DFT results

When a neutral strontium self-interstitial in hexagonal Cu$_3$Ge$_2$Sr [P6$_3$/mmc, no. 194] (36-atom cell) is calculated with r2SCAN, the density of states within about 0.4 eV of the Fermi energy is 0.367 states/eV per atom.
We ran r2SCAN+SOC on the (111) cubic GaIn$_8$Pt$_3$ surface [Pm$\bar{3}$m, no. 221] (3.7 Å film) (remark: doubtful) and found that its density of states within about 0.2 eV of the Fermi energy is 0.589 states/eV per atom.
We ran HSE06 on a 2D sheet of orthorhombic chromium selenide bromide [Pmmn, no. 59] (2 layers) and found that its ionization energy is 6.7 eV.
When Ni substituting for As in Y4AsTe3 [Cmmm] (1 in 4) is calculated with r2SCAN, the a is 8.701 Å, the unit-cell parameter b is 12.22 Å, the unit-cell parameter c is 4.270 Å, the mean distance between the dopant and its 6 nearest neighbours is 2.683 Å and the change in average atomic volume is 0.257 %.
We ran BLYP on a chlorine dopant on an oxygen site (site 3 of 4) in monoclinic Ge$_2$O$_7$SrZr [C2, no. 5] (1 in 21) and found that its net spin magnetization integrated over the cell is 1 μB and its largest on-site spin moment is 0.268 μB.
When the (010) orthorhombic Ca$_2$CdSb$_2$ surface [Pnma, no. 62] (4.6 Å film) is calculated with r2SCAN, the ionization energy is 4.3 eV.
When the (100) monoclinic Co$_5$Cr surface [C2/m, no. 12] (11.0 Å film) is calculated with r2SCAN (remark: doubtful), the workfunction is 4.5 eV.
When the (001) orthorhombic SiTaV surface [Pnma, no. 62] (7.8 Å film) is calculated with HSE06, the computed VBM–CBM gap is 0.0 eV.
We ran PBEsol on monoclinic Cd$_4$S$_4$TeZn [C2, no. 5] and found that its CBM effective mass is 0.09 m0.
When a bismuth dopant on an indium site in alpha′-Ag$_3$In [Pm$\bar{3}$m, no. 221] (1 in 8) is calculated with LDA (remark: doubtful: it includes the strain energy of another functional's geometry), the substitution energy E$_{sub}$ is 0.9 eV.
When a neutral tin vacancy (site 3 of 3) in tetragonal InLa$_2$Pd$_3$Sn$_4$ [P$\bar{4}$m2, no. 115] (30-atom cell, from the pure elements) is calculated with SevenNet-l3i5 (machine-learned potential), the energy of formation is 0.5 eV.
When orthorhombic Ca$_4$Co$_3$NiO$_4$ [Fmmm, no. 69] is calculated with PBEsol, the total magnetic moment per atom is 0.3 μB/atom.
We ran PBEsol on a (001) film of Pt3AgCu8 (about 13 Å thick ({111} on the underlying cubic axes), with Ni for the outermost Cu) (remark: doubtful) and found that its largest on-site spin moment is 0.276 μB.
When orthorhombic Ag$_3$HfPt$_2$Sc$_2$ [Amm2, no. 38] is calculated with r2SCAN+rVV10 (remark: doubtful: it includes the strain energy of another functional's geometry), the formation energy is -0.7 eV atom⁻¹.
When the (110) cubic AsCs$_2$F$_6$Rb surface [Fm$\bar{3}$m, no. 225] (13.3 Å film) is calculated with HISS+SOC, the conduction band minimum below the vacuum level is 1.0 eV.
When a sheet of γ′-GaSe [R-3m] (2 layers) is calculated with TASK, the ionization energy is 5.6 eV. Experiment gives GaSe (phase not stated) an ionisation energy of 5.4 eV.
We ran LDA on Sb substituting for P in Sc6P2S3O [P-1] (1 in 6) and found that its density of states within about 0.4 eV of the Fermi energy is 0.417 states/eV per atom.
We ran SevenNet-l3i5 (machine-learned potential) on a tantalum dopant on a molybdenum site in hexagonal MoSe$_4$Te$_4$W$_3$ [P$\bar{6}$m2, no. 187] (1 in 4) (remark: doubtful: it includes the strain energy of another functional's geometry) and found that its substitution energy E$_{sub}$ is -0.6 eV.
We ran r2SCAN on a tin dopant on a copper site in cubic AsCu$_3$S$_4$ [P$\bar{4}$3m, no. 215] (1 in 12) and found that its density of states within about 0.4 eV of the Fermi energy is 0.387 states/eV per atom.
We ran HSE06 on a (110)-oriented film of AlCoCuIr (about 8 Å thick) and found that its computed VBM–CBM gap is 0.0 eV.
When a neutral molybdenum vacancy in tetragonal LaMo$_2$O$_8$Rb [P4/nnc, no. 126] (24-atom cell) is calculated with LDA, the net spin magnetization integrated over the cell is 2 μB and the largest on-site spin moment is 0.504 μB.
We ran mTASK on an indium dopant on a zinc site (site 2 of 4) in monoclinic Mg$_2$S$_5$SeZn$_4$ [Cm, no. 8] (1 in 12) and found that its largest on-site spin moment is 0.316 μB.
We ran HSE06 on tetragonal Ba$_2$MnO$_4$ [I4/mmm, no. 139] (remark: not the ground state) and found that its total magnetic moment per atom is 0.4 μB/atom.
When a 2D sheet of zinc bromide is calculated with PBEsol, the conduction band minimum below the vacuum level is 3.4 eV.
When a neutral vanadium antisite on the nickel site in tetragonal GaNiV [I4mm, no. 107] (27-atom cell, from the pure elements) is calculated with BEEF-vdW (remark: doubtful: it includes the strain energy of another functional's geometry), the energy of formation is 1.2 eV.
We ran MEAM (force field) on the (100) tetragonal MoPt$_4$ surface [I4/m, no. 87] (12.4 Å film) and found that its surface formation energy is 2.6 J/m2.
We ran PBEsol on the (100) tetragonal AuBi$_2$Ca surface [I4/mmm, no. 139] (11.7 Å film) and found that its workfunction is 3.9 eV.
We ran r2SCAN on the (10-10) surface of W5Mo3 [R32] (6.1 Å film) and found that its density of states within about 0.2 eV of the Fermi energy is 0.908 states/eV per atom.
We ran HISS on the (100) orthorhombic As$_3$Ba$_2$Ta surface [Cmcm, no. 63] (19.2 Å film) (remark: doubtful) and found that its density of states within about 0.2 eV of the Fermi energy is 0.243 states/eV per atom.
When the (110) orthorhombic OTi$_2$Zn surface [Cmcm, no. 63] (8.7 Å film) is calculated with r2SCAN, the surface formation energy is 1.8 J/m2.
When a (001)-oriented film of RbSe$_2$Ti (about 8 Å thick (on the ordered crystal's own axes), with S for the outermost Se) is calculated with LDA, the conduction band minimum below the vacuum level is 3.7 eV.
We ran HSE12s on the (11-20) surface of CoPd [P-6m2] (6.6 Å film) and found that its workfunction is 4.3 eV.